At the r2SCAN+rVV10 level, C3H8AgN5O2 (space group #4) shows an effective electron mass at 2° to the a direction of 4.3 mₑ. At the r2SCAN+rVV10 level, Rb5K3H8 (space group #166) shows a conduction-band effective mass parallel to the ab plane of 0.55 mₑ and a me*[001] of 0.48 mₑ. At the r2SCAN+rVV10 level, K3Ag3Bi2 (space group R-3m) shows a conduction-band effective mass parallel to the ab plane of 0.17 mₑ and a me*[001] of 5.2 mₑ. At the r2SCAN meta-GGA level, Ba4ZrOs3O12 (space group #166) shows a conduction-band effective mass parallel to the ab plane of 3.9 mₑ and a me*[001] of 16 mₑ. According to r2SCAN+rVV10, Rb2DyYTe4 (space group #10) has an electron mass 3° off the ab-plane normal of 0.73 mₑ and an electron mass transverse to that direction of 0.44 mₑ. At the r2SCAN meta-GGA level, SrCa2PdO5 (space group #71) shows an a-axis electron effective mass of 0.12 mₑ, a me*[001] of 1.6 mₑ and a me* along b of 1.7 mₑ. According to r2SCAN+U+rVV10, RbAgCoBr4 (space group #11) has an electron mass 2° off the c-axis of 4.7 mₑ, a me* along b of 25 mₑ and an effective mass of conduction electrons along a direction inclined 2° to the reciprocal lattice vector a* of 40 mₑ. At the r2SCAN meta-GGA level, EuYF5 (space group C2/c) shows a me* along b of 0.82 mₑ, an effective mass of conduction electrons along a direction inclined 8° to the reciprocal lattice vector a* of 0.87 mₑ and an electron mass 8° off the c-axis of 1.3 mₑ. According to r2SCAN+U, Li2CuFeO4 (space group #10) has an a-axis electron effective mass of 0.92 mₑ, a me* along b of 1.2 mₑ and an electron effective mass perpendicular to the ab plane of 30 mₑ. At the r2SCAN+rVV10 level, C6H4CuN6O2 (space group #11) shows an effective electron mass at 8° to the a direction of 26 mₑ. According to r2SCAN+rVV10, poitevinite (CuSO4·H2O) has an effective electron mass at 5° to the a direction of 24 mₑ. At the r2SCAN meta-GGA level, CoPS (space group #61) shows a me* along b of 1.1 mₑ, a me*[001] of 2.0 mₑ and an a-axis electron effective mass of 3.7 mₑ. At the r2SCAN+rVV10 level, AlBr3 (space group #14) shows a me* (⊥ bc) of 0.38 mₑ, a me*[001] of 0.43 mₑ and a me* along b of 0.45 mₑ. According to r2SCAN meta-GGA, RaLa2ZnO5 (space group #140) has a conduction-band effective mass parallel to the ab plane of 0.73 mₑ and a me*[001] of 3.0 mₑ. At the r2SCAN+rVV10 level, C14H10O4Sn (space group P-1) shows an electron effective mass along an axis tilted 5 degrees from [110] of 3.0 mₑ, an electron effective mass along an axis tilted 5 degrees from [1−10] of 5.0 mₑ and an electron effective mass perpendicular to the ab plane of 39 mₑ. At the r2SCAN meta-GGA level, (NH4)2In2B2P4O16(OH)2 (space group #2) shows an electron effective mass along an axis tilted 22 degrees from [1−11] of 0.52 mₑ, an electron effective mass along an axis tilted 24 degrees from [10−1] of 0.63 mₑ and an electron effective mass along an axis tilted 18 degrees from [011] of 0.76 mₑ. At the r2SCAN+U+rVV10 level, PbMnBr6 (space group #162) shows a conduction-band effective mass parallel to the ab plane of 4.5 mₑ and a me*[001] of 8.5 mₑ. At the r2SCAN meta-GGA level, KAc2AlO5 (space group #140) shows a conduction-band effective mass parallel to the ab plane of 0.48 mₑ and a me*[001] of 0.51 mₑ. According to r2SCAN+U, Na2Li2MoO4 (space group #2) has an electron effective mass along an axis tilted 13 degrees from [1−11] of 3.4 mₑ and an electron effective mass along an axis tilted 20 degrees from [111] of 7.4 mₑ. According to r2SCAN meta-GGA, NaAcFeH6 (space group #156) has a conduction-band effective mass parallel to the ab plane of 0.98 mₑ and a me*[001] of 1.3 mₑ. According to r2SCAN meta-GGA, beta-AgVO3 (space group #12) has a me* along b of 2.0 mₑ, an effective electron mass at 9° to the a direction of 2.1 mₑ and an electron mass 9° off the ab-plane normal of 21 mₑ. At the r2SCAN+U level, TlNiCl3 (space group #194) shows a conduction-band effective mass parallel to the ab plane of 3.8 mₑ and a me*[001] of 2.5 mₑ. According to r2SCAN+U, Fe2InSnO6 (space group P1) has an electron effective mass along an axis tilted 18 degrees from [101] of 0.32 mₑ and an electron mass transverse to that direction of 0.34 mₑ. At the r2SCAN+rVV10 level, Pb2CdBr6 (space group #147) shows a conduction-band effective mass parallel to the ab plane of 0.75 mₑ and a me*[001] of 0.86 mₑ. At the r2SCAN+U level, Zn2FeCr3O8 (space group R-3m) shows a conduction-band effective mass parallel to the ab plane of 20 mₑ. According to r2SCAN+rVV10, InSbSe (space group #8) has a me* along b of 0.13 mₑ, an electron effective mass along an axis tilted 12 degrees from [101] of 0.19 mₑ and an electron mass 20° off the c-axis of 0.50 mₑ. According to r2SCAN+rVV10, TlCaTeBr (space group #160) has a conduction-band effective mass parallel to the ab plane of 1.4 mₑ and a me*[001] of 1.1 mₑ. According to r2SCAN+U, AlVWO6 (space group #163) has a conduction-band effective mass parallel to the ab plane of 2.6 mₑ and a me*[001] of 4.4 mₑ. At the r2SCAN meta-GGA level, Na4Cr3UO14 (space group #2) shows an electron effective mass along [10−1] of 21 mₑ. According to r2SCAN+rVV10, Tl2PdBr3F (space group #38) has a me* along b of 0.34 mₑ, a me*[001] of 1.1 mₑ and an a-axis electron effective mass of 4.5 mₑ. At the r2SCAN+U level, CrSn(SO4)2 (space group C2/m) shows an electron effective mass along [101] of 1.5 mₑ, a me* along b of 5.5 mₑ and an electron effective mass along an axis tilted 8 degrees from [10−1] of 9.5 mₑ. At the r2SCAN+U+rVV10 level, Rb3Tl3CoBr8 (space group #166) shows a conduction-band effective mass parallel to the ab plane of 35 mₑ and a me*[001] of 25 mₑ.